First-principles data

r2SCAN meta-GGA run on (10-1) Sr2Ca2MnTiGe2O12 surface (#1) finished: surface energy = 1.28 J/m2
r2SCAN meta-GGA run on Cs2HgSn intermetallic (#120), (112) surface plane (remark: perhaps lowered by a distortion) finished: surface energy = 0.11 J/m2
r2SCAN meta-GGA run on (111) antifluorite Ir2P surface finished: surface energy = 2.05 J/m2
r2SCAN meta-GGA run on NaAl(CO3)2 (R-3), (10-14) surface finished: surface energy = 0.57 J/m2
r2SCAN meta-GGA run on sodium indium sulfide (NaInS2) (#166), (10-14) surface plane finished: surface energy = 0.34 J/m2
r²SCAN+D4 run on Sb2As2Se3 (R-3m), (0001) surface finished: surface energy = 0.17 J/m2
r2SCAN meta-GGA run on scandium nickel hydride (ScNi3H) (#221), (111) surface plane, no spin finished: surface energy = 1.37 J/m2
r²SCAN+U run on (101) CuNiGeO4 surface (#74) finished: surface energy = 1.48 J/m2